Zr2WVC4 in R3m, (11-20) surface, 4.7 Å film / HSE06 hybrid DFT (remark: doubtful: it includes the strain energy of another functional's geometry) / specific surface energy: 3.13 J/m2
Co<sub>2</sub>AlGe<sub>2</sub> in P-3m1 / HSE06 hybrid DFT (remark: doubtful: it includes the strain energy of another functional's geometry) / E<sub>f</sub>: -0.11 eV/atom
CuTeSeCl in P2<sub>1</sub>/c, two-dimensional structure, 2 layers / rVV10 / cleavage energy E<sub>cl</sub>: 0.42 J/m2
TiCoAl in P63/mmc, Ga substituting for Al (site 1 of 2), 1 in 12 / r2SCAN meta-GGA / ΔE<sub>sub</sub>: 0.13 eV
Sc<sub>2</sub>Ga<sub>3</sub>AlN<sub>6</sub> in C2/m, (100) face, 4.5 Å film / r²SCAN+SOC / specific surface energy: 2.46 J/m2
TiMo<sub>4</sub> in R-3m, (0001) face, 9.1 Å film / optB86b-vdW / D(E) averaged from about 0.2 eV below to about 0.2 eV above E<sub>F</sub>: 0.799 states/eV per atom
D022 VPt<sub>3</sub>, (100) face, 7.7 Å film / r2SCAN meta-GGA / D(E) averaged from about 0.2 eV below to about 0.2 eV above E<sub>F</sub>: 0.902 states/eV per atom / near-E<sub>F</sub> spin polarization: 34.36 % / largest single-site spin moment (m<sub>max</sub>): 1.599 Bohr magnetons
SrPt<sub>2</sub>In<sub>2</sub> in C2/m / r²SCAN+SOC / average volume per atom: 23.9 Å3/atom
orthorhombic perovskite SrSnO<sub>3</sub> in Pnma, Ba<sub>Sr</sub> defect, 1 in 8 / HSE06 hybrid DFT (remark: doubtful: the cell isn't fully relaxed) / calculated max. energy gap near E<sub>F</sub>: 3.486 eV / calculated occupied-unoccupied gap: 3.486 eV [experimental value: undoped SrSnO3 (Pnma): band gap 4.0 eV (approximate value)]
Cd2Hg2S3Se in Pm / SevenNet-l3i5 (machine-learned potential) / E<sub>f</sub>: -0.40 eV/atom
Fe2P-type Pt<sub>2</sub>Ge / r²SCAN+SOC / E<sub>f</sub>: -0.30 eV/atom
UGe<sub>3</sub> in Pm-3m, (111) face, 9.6 Å film / PBEsol+SOC / D(E) averaged from about 0.2 eV below to about 0.2 eV above E<sub>F</sub>: 1.685 states/eV per atom
MgZn<sub>3</sub>SeTe<sub>3</sub> in Cm, (010) face, 10.7 Å film / HISS / calculated minimum direct energy gap: 3.056 eV
Ta4AlC3 in P63/mmc, La substituting for Ta (6-fold site), 4.17% La / r²SCAN-L / D(E) averaged from about 0.4 eV below to about 0.4 eV above E<sub>F</sub>: 0.274 states/eV per atom
TiVO4 in C2/m, (001) surface, 6.2 Å film / DFT (PBEsol) / net spin moment: 0.13 μB per atom
Fe<sub>2</sub>CoNi in R3m, (11-20) face, 7.4 Å film / DFT (PBEsol) / largest single-site spin moment (m<sub>max</sub>): 2.938 Bohr magnetons
GaAlSb<sub>2</sub> in C222 / DFT (PBEsol) / D(E) averaged from about 0.4 eV below to about 0.4 eV above E<sub>F</sub>: 0.363 states/eV per atom
V2MoMn in Fm-3m, (110) surface, 6.2 Å film / PBEsol+SOC / net spin moment: 0.17 μB per atom
SrRh<sub>6</sub>Ge<sub>3</sub>Si in P-6m2, In<sub>Si</sub> defect, 1 in 6 / r2SCAN meta-GGA / D(E) averaged from about 0.4 eV below to about 0.4 eV above E<sub>F</sub>: 0.404 states/eV per atom
Ti<sub>4</sub>SnTe<sub>8</sub> in R-3m, neutral V<sub>Ti</sub> defect (site 2 of 2), 26-atom cell / HSE06 hybrid DFT (remark: doubtful: the moment doesn't fit the electron count, so bands are partly filled on this k-mesh) / calculated occupied-unoccupied gap: 0.000 eV / total spin magnetic moment of the cell: 1.5 Bohr magnetons / largest single-site spin moment (m<sub>max</sub>): 0.865 Bohr magnetons
double perovskite La<sub>2</sub>NiPtO<sub>6</sub>, (010) face, 8.5 Å film / r²SCAN+rVV10 / net spin moment: 0.27 μB per atom
In<sub>6</sub>Ga in C2/m, Cd<sub>In</sub> defect (next to 2 Ga and 10 In), 1 in 24 / DFT (PBEsol) / ΔE<sub>sub</sub>: 0.16 eV
Sr<sub>2</sub>ZnPAs in P2<sub>1</sub>/m, (100) face, 21.1 Å film / SOGGA / E<sub>vac</sub> − E<sub>VBM</sub>: 2.94 eV
Fe<sub>7</sub>Co in P-6m2 / r²SCAN+rVV10 (remark: doubtful: the cells may be in different spin or electronic states, so their differences needn't come from the stated change) / D(E) averaged from about 0.4 eV below to about 0.4 eV above E<sub>F</sub>: 1.311 states/eV per atom
Ba<sub>4</sub>As<sub>2</sub>ClI in P2/m, neutral As<sub>i</sub> defect, 32-atom cell / DD-r²SCANH (remark: doubtful) / calculated max. energy gap near E<sub>F</sub>: 1.408 eV
A15 Ta / MS-B86bl (remark: doubtful: the average over energy may be far from the value at the Fermi level itself, and can even change the other way) / D(E) averaged from about 0.4 eV below to about 0.4 eV above E<sub>F</sub>: 1.074 states/eV per atom
K2CdSnS4 in C2 / HSE06 hybrid DFT / calculated max. energy gap near E<sub>F</sub>: 3.017 eV / calculated occupied-unoccupied gap: 3.017 eV [experimental value: K2CdSnS4 (monoclinic): band gap 2.2 eV]
CaPt<sub>3</sub>P in I4mm, (100) face, 8.0 Å film / HSEsol+SOC / D(E) averaged from about 0.2 eV below to about 0.2 eV above E<sub>F</sub>: 0.316 states/eV per atom
CoNi<sub>3</sub>Au<sub>2</sub>Cu<sub>2</sub>N<sub>2</sub> in Fmmm / DFT-LDA (remark: doubtful: it includes the strain energy of another functional's geometry) / E<sub>f</sub>: -0.15 eV/atom
WMoVSe<sub>6</sub> in Cm, two-dimensional structure, 1 layer / rVV10 / E<sub>f</sub>: -0.46 eV/atom
Ti3Ni4 in R-3, Zr substituting for Ti, 1 in 12 / HSE06 hybrid DFT / D(E) averaged from about 0.4 eV below to about 0.4 eV above E<sub>F</sub>: 0.486 states/eV per atom
BeCdSe<sub>2</sub> in Pna2<sub>1</sub>, (100) face, 10.1 Å film / HISS / E<sub>vac</sub> − E<sub>VBM</sub>: 6.71 eV